Compound & Space group & Theory & Result \\
\hline
tetragonal Ca$_5$Au$_3$ & I4/mcm, No. 140 & GGA-PBE & net moment 0.0 μB/atom \\
orthorhombic Tl$_2$PdCl$_3$F & Amm2, No. 38 & r²SCAN+rVV10 & net moment 0.0 μB/atom \\
BaAuSn & Pnma & GGA-PBE & volume 30 Å³/atom \\
monoclinic SnSiS$_4$ & C2/m, No. 12 & r²SCAN+rVV10 & density 3.37 g/cm³; cohesive energy 4.02 eV/atom \\